First-principles data

* an isolated pair of neutral Sn and Lu atoms, lowest electronic state found, head-on collision, by centre-of-mass energy: scalar-relativistic Hartree-Fock (remark: not checked against measurements) distance of closest approach (at 1000 eV) 0.732 Å, distance of closest approach (at 3000 eV) 0.538 Å
* single gas-phase pair of neutral F and As atoms, lowest electronic state found, head-on collision, by centre-of-mass energy: scalar-relativistic MP2 (remark: not checked against measurements) distance of closest approach (at 1 eV) 1.330 Å, distance of closest approach (at 3 eV) 1.284 Å, distance of closest approach (at 10 eV) 1.180 Å, distance of closest approach (at 30 eV) 1.034 Å, distance of closest approach (at 100 eV) 0.836 Å, distance of closest approach (at 300 eV) 0.627 Å